DFT results

Crystal, Space group, Method, Remark, Zone-centre longitudinal optic mode frequency [cm-1], observed
B1 silver fluoride, -, BLYP, "the same as its TO mode, since it is a metal in this method", 141, zone-centre LO phonon = 9.6 THz (NaCl structure)
rhombohedral chromium tribromide, -, PBE+U, the highest of several in any direction, 295, -
B1 ytterbium telluride, -, SCAN, "the same as its TO mode, since it is a metal in this method", 118, zone-centre LO phonon = 145 cm⁻¹ (IR)
fluorite europium(II) fluoride, -, DFT-PBE, "the same as its TO mode, since it is a metal in this method", 159, "zone-centre LO phonon = 347 cm⁻¹ (fluorite, 298 K)"
tetragonal Na3PS4, P-421c, HSE06+D3, the highest of several in any direction, 589, -
pyrophanite (MnTiO3), R-3, revPBE, the highest of several in any direction, 657, -
scheelite-type strontium molybdate, -, r2SCAN+rVV10, the highest of several in any direction, 920, -
InTe, Fm-3m, LAK, "the same as its TO mode, since it is a metal in this method", 57.5, -
MgAl2O4 spinel, Fd-3m, r2SCANh, the highest of several, 867, -
B4 zinc oxide, -, r2SCAN+D4, the highest of several in any direction, 573, "zone-centre LO phonon = 72 meV, or 581 cm⁻¹ (hexagonal, 300 K)"
sulvanite Cu3VS4, P-43m, DFT-r2SCAN, the highest of several, 460, -
LiV3O8, P21/m, HSEsol, the highest of several in any direction, 1124, -
monoclinic gallium telluride, "C2/m, #12", revPBE, it relaxed far from the starting structure; the highest of several in any direction, 256, -
double perovskite Ba2MgWO6, Fm-3m, B3LYP, the highest of several, 689, -
Cs₂HfF₆ (cesium hexafluorohafnate), "P3̄m1, #164", DFT-r2SCAN, the highest of several in any direction, 532, -
NaCl-type ytterbium monosulfide, -, MS2, "the same as its TO mode, since it is a metal in this method", 242, "zone-centre LO phonon = 276 cm⁻¹ (77 K, IR)"